We ran DFT-r2SCAN on the (010) surface of orthorhombic RuIrCo₄ intermetallic (space group Amm2) (film thickness 7.8 Å) and found that its density of states within about 0.2 eV of the Fermi level is 0.945 states/eV per atom, its spin polarisation near the Fermi level is -25.12 % and its largest spin moment on one atom is 2.071 μB.
We ran DFT-HSE06 on tetragonal Ta₄Ir₅Zn intermetallic (space group P4/mmm) and found that its density of states within about 0.2 eV of the Fermi level is 0.615 states/eV per atom.
We ran DFT-r2SCAN on the (110) surface of tetragonal CaMgAu₂ intermetallic (space group P4/mmm) (film thickness 4.8 Å) (remark: doubtful) and found that its density of states within about 0.2 eV of the Fermi level is 0.678 states/eV per atom.
When a 2D form of monoclinic WTaS₂Se₂ (space group Cm) (N = 3 layers) is calculated with HSE06+D3(BJ), the density of states within about 0.2 eV of the Fermi level is 0.320 states/eV per atom.
We ran DFT-PBEsol on the (0001) surface of hexagonal Ti₄Co₃ intermetallic (space group P6₃/m) (film thickness 6.3 Å) and found that its density of states within about 0.2 eV of the Fermi level is 1.263 states/eV per atom.
When the (110) surface of CaLaZnIn (space group F-43m) (10.7 Å film) is calculated with DFT-HSE06 (remark: doubtful), the density of states within about 0.2 eV of the Fermi level is 0.519 states/eV per atom.
When the (110) surface of Pt5Pd3 (space group P4/mmm) (5.9 Å film) is calculated with r2SCAN+rVV10 (remark: doubtful), the density of states within about 0.2 eV of the Fermi level is 1.807 states/eV per atom.
When the (100) surface of orthorhombic YCu₂Zn intermetallic (space group Pnma) (film thickness 3.4 Å) is calculated with DFT (LDA) (remark: doubtful), the density of states within about 0.2 eV of the Fermi level is 0.647 states/eV per atom.
We ran r2SCAN+SOC on the (100) surface of tetragonal CaTi₂Ir₂ intermetallic (space group I4/mmm) (film thickness 6.3 Å) and found that its density of states within about 0.2 eV of the Fermi level is 0.877 states/eV per atom.
When a (110) film of VFe2Pt3 (about 8 Å thick ({110} on the underlying tetragonal axes)) is calculated with BEEF-vdW, the density of states within about 0.2 eV of the Fermi level is 1.163 states/eV per atom, the spin polarisation near the Fermi level is -30.41 % and the largest spin moment on one atom is 3.034 μB.
We ran AM05 on the (112̄0) surface of rhombohedral Sc₄Pt₂AgZn intermetallic (space group R3̄m) (film thickness 9.3 Å) and found that its density of states within about 0.2 eV of the Fermi level is 0.835 states/eV per atom.
We ran DFT-r2SCAN on tetragonal NbW₃Mo₂ intermetallic (space group P4/mmm) and found that its density of states within about 0.2 eV of the Fermi level is 0.445 states/eV per atom.
We ran HISS on a (100) film of Zr2Co2Sn (about 11 Å thick (on the ordered crystal's own axes), with Mn for the outermost Co) and found that its density of states within about 0.2 eV of the Fermi level is 0.339 states/eV per atom, its spin polarisation near the Fermi level is 47.70 % and its largest spin moment on one atom is 4.400 μB.
When the (001) surface of Rh2MoO6 (space group P42/mnm) (4.5 Å film) is calculated with DFT-PBEsol, the density of states within about 0.2 eV of the Fermi level is 0.919 states/eV per atom.
We ran HISS on monoclinic Sc₄Te₄Se(110) (space group C2/m) (film thickness 15.1 Å) and found that its density of states within about 0.2 eV of the Fermi level is 0.336 states/eV per atom.
When the (101̄0) surface of hexagonal UCuGa intermetallic (space group P6₃/mmc) (film thickness 11.9 Å) is calculated with DFT (LDA), the density of states within about 0.2 eV of the Fermi level is 1.610 states/eV per atom, the spin polarisation near the Fermi level is 28.76 % and the largest spin moment on one atom is 1.716 μB.
We ran r2SCAN+rVV10+SOC on hexagonal LaRuZn intermetallic (space group P6̄2m) and found that its density of states within about 0.2 eV of the Fermi level is 0.592 states/eV per atom.
When the (110) surface of tetragonal La₃ScZn₄ intermetallic (space group P4/mmm) (film thickness 9.8 Å) is calculated with HSE03, the density of states within about 0.2 eV of the Fermi level is 1.002 states/eV per atom.
When the (110) surface of tetragonal LaCu₂ intermetallic (space group I4₁/amd) (film thickness 12.7 Å) is calculated with DFT-r2SCAN, the density of states within about 0.2 eV of the Fermi level is 0.678 states/eV per atom.
We ran mBEEF on the (010) surface of monoclinic LaPdCuSn₂ intermetallic (space group P2₁/m) (film thickness 8.9 Å) and found that its density of states within about 0.2 eV of the Fermi level is 0.600 states/eV per atom.
We ran DFT-HSE06 on the (100) surface of Ba2SrAg (space group Pnma) (12.7 Å film) and found that its density of states within about 0.2 eV of the Fermi level is 1.025 states/eV per atom.
When the (112̄0) surface of rhombohedral BaNi₃ intermetallic (space group R3̄m) (film thickness 6.1 Å) is calculated with HISS, the density of states within about 0.2 eV of the Fermi level is 0.231 states/eV per atom, the spin polarisation near the Fermi level is 43.49 % and the largest spin moment on one atom is 0.982 μB.
When tetragonal CoSn₄ intermetallic (space group P4/nbm) is calculated with WC, the density of states within about 0.2 eV of the Fermi level is 0.436 states/eV per atom.
When the (110) surface of tetragonal Y₅NiAu₄ intermetallic (space group P4/mmm) (film thickness 9.9 Å) is calculated with DFT-HSE06, the density of states within about 0.2 eV of the Fermi level is 0.701 states/eV per atom.
We ran DFT-PBEsol on TaV2Ge6 (space group C222) and found that its density of states within about 0.2 eV of the Fermi level is 0.534 states/eV per atom, its shear modulus (Hill average) is 113.0 GPa, its Young's modulus (Hill average) is 272.7 GPa, its Poisson's ratio (Hill average) is 0.206, its longitudinal speed of sound in a polycrystal is 5.841 km/s and its transverse speed of sound in a polycrystal is 3.553 km/s.
When the (100) surface of Pt4ZnAl3 (space group I4/mmm) (8.0 Å film) is calculated with DFT-HSE06 (remark: doubtful), the density of states within about 0.2 eV of the Fermi level is 0.193 states/eV per atom.
We ran r2SCAN+SOC on the (010) surface of monoclinic Sr₂AgAl intermetallic (space group P2₁/m) (film thickness 7.0 Å) and found that its density of states within about 0.2 eV of the Fermi level is 0.664 states/eV per atom.
We ran TM on rhombohedral LaYBi₂ intermetallic (space group R3̄m) and found that its density of states within about 0.2 eV of the Fermi level is 0.159 states/eV per atom and its mean Fermi velocity is 5.887 10⁵ m/s.
We ran DFT-r2SCAN on the (100) surface of HfGeS (space group P4/nmm) (9.0 Å film) and found that its density of states within about 0.2 eV of the Fermi level is 0.278 states/eV per atom.
We ran DFT-r2SCAN on trigonal La₃N₂S(112̄0) (space group P3̄m1) (film thickness 3.8 Å) and found that its density of states within about 0.2 eV of the Fermi level is 0.626 states/eV per atom.
We ran AM05 on the (101) surface of tetragonal CaTaGe (calcium tantalum germanide) (space group P4/nmm) (film thickness 10.8 Å) and found that its density of states within about 0.2 eV of the Fermi level is 0.615 states/eV per atom.
We ran DFT-PBEsol on the (100) surface of tetragonal CaY₂As₂ (calcium yttrium arsenide) (space group P4/mbm) (film thickness 7.8 Å) and found that its density of states within about 0.2 eV of the Fermi level is 0.608 states/eV per atom.